Computed values

* clean W(110), bis(tert-butylimido)bis(dimethylamido)molybdenum adsorbed on a full inhibitor layer of (dimethylamino)trimethylsilane (bound by SiMe3(NMe2) → SiC5H14N* + ½ H2; 2.0 per nm²), slab cell with a surface area of 1.48 nm²: r2SCAN+rVV10 (remark: not checked against measurements) adsorption energy of the intact molecule, negative when bound -0.70 eV
* amorphous SiO2 with 4.1 OH per nm², HfCl4 adsorbed on a full inhibitor layer of trimethoxy(phenyl)silane (bound by SiPh(OMe)3 + H* → SiC8H11O2* + CH4O; 2.1 per nm²), 1.45 nm² cell: HSE06-D3(BJ)//r2SCAN+rVV10 (remark: not checked against measurements; one patch of a glass that a learned potential made; the slab has a lower form) adsorption energy of the intact molecule, negative when bound -1.41 eV
* clean Ru(0001), trimethylaluminium adsorbed on a full inhibitor layer of acetic acid (bound by AcOH → C2H3O2* + ½ H2; 7.6 per nm²), less one molecule per cell,, slab cell with a surface area of 1.57 nm²: r2SCAN+rVV10 (remark: not checked against measurements; the inhibitors move aside, over an unknown barrier) adsorption energy of the intact molecule, negative when bound -0.69 eV
* clean Cu(111), (cyclopentadienyl)tris(dimethylamido)hafnium adsorbed on a full inhibitor layer of trichloro(propyl)silane (bound by Si(nPr)Cl3 → SiC3H7Cl2* + Cl*; 2.0 per nm²), slab cell with a surface area of 1.48 nm²: r2SCAN+rVV10 (remark: not checked against measurements) adsorption energy of the intact molecule, negative when bound -0.85 eV
* amorphous Al2O3 with 7.2×10¹⁴ OH/cm², H2O adsorbed on a full inhibitor layer of acetic acid (bound by AcOH + OH* → C2H3O2* + H2O; 5.4 per nm²), slab cell with a surface area of 1.11 nm²: optB88-vdW//r2SCAN+rVV10 (remark: r2SCAN+rVV10 missed its lab check on layers' densities and losses; one patch of a glass that a learned potential made; the slab has a lower form) adsorption energy of the intact molecule, negative when bound -0.96 eV
* bare Mo(110), bis(dimethylamino)dimethylsilane adsorbed, 1.12 nm² cell: optB88-vdW//r2SCAN+rVV10 (remark: not checked against measurements; crowded by its periodic images) adsorption energy of the intact molecule, negative when bound -1.46 eV
* clean Co(0001), bis(cyclopentadienyl)cobalt adsorbed on a full inhibitor layer of aniline (bound by aniline → C6H6N* + ½ H2; 2.0 per nm²), slab cell with a surface area of 1.47 nm²: rev-vdW-DF2//r2SCAN+rVV10 (remark: not checked against measurements; its electronic state is in doubt; the inhibitors move aside, over an unknown barrier) adsorption energy of the intact molecule, negative when bound -0.93 eV
* amorphous HfO2 with 6.7×10¹⁴ OH/cm², trichloro(cyclopentadienyl)hafnium adsorbed on a full inhibitor layer of (dimethylamino)trimethylsilane (bound by SiMe3(NMe2) + H* → SiC3H9* + C2H7N; 2.5 per nm²), slab cell with a surface area of 1.19 nm²: HSE06-D3(BJ)//r2SCAN+rVV10 (remark: not checked against measurements; one patch of a glass that a learned potential made) adsorption energy of the intact molecule, negative when bound -0.94 eV
* disordered RuO2/Ru(0001) with 3.8 OH nm⁻², a stand-in for ruthenium's native oxide, tricarbonyl(trimethylenemethane)ruthenium adsorbed, slab cell with a surface area of 1.57 nm²: optB88-vdW//r2SCAN+rVV10 (remark: not checked against measurements; includes a change of the surface's moments; its electronic state is in doubt; one patch of a glass that a learned potential made; the adsorbed molecule has a nearly broken bond) adsorption energy of the intact molecule, negative when bound -0.79 eV
* TiN(111), with a full layer of O in the places of the next N, and H on one O in three, carrying the product of O-H* + MoO2Cl2 → O-MoO2Cl* + HCl, H2 adsorbed, slab cell with a surface area of 0.93 nm²: optB88-vdW//r2SCAN+rVV10 (remark: not checked against measurements; includes a surface proton's move) adsorption energy of the intact molecule, negative when bound 0.14 eV
* amorphous Si3N4 with 4.3 NH2 and 4.3 NH per nm², MoCl5 adsorbed on a full inhibitor layer of pinacolborane (bound by HBpin + H* → BC6H12O2* + H2; 1.7 per nm²), less one molecule per cell,, 1.16 nm² cell: optB88-vdW//r2SCAN+rVV10 (remark: not checked against measurements; one patch of a glass that a learned potential made; the slab has a lower form) adsorption energy of the intact molecule, negative when bound -1.76 eV
* Cu2O(100) slab with 5.6 bridge-bonded OH per nm² (native Cu oxide model), tricarbonyl(trimethylenemethane)ruthenium adsorbed on a full inhibitor layer of (dimethylamino)trimethylsilane (bound by SiMe3(NMe2) + H* → SiC3H9* + C2H7N; 2.8 per nm²), less one molecule per cell,, slab cell with a surface area of 1.43 nm²: rev-vdW-DF2//r2SCAN+rVV10 (remark: not checked against measurements) adsorption energy of the intact molecule, negative when bound -0.58 eV